{"formula": "monoclinic Ba2CaSnSe3S", "sg": "#6", "xc": "TPSS", "remark": "doubtful: it includes the strain energy of another functional's geometry", "mixing enthalpy with respect to P2/m Ba2CaSnSe4 and P2/m Ba2CaSnS4 [meV atom⁻¹]": 3.934}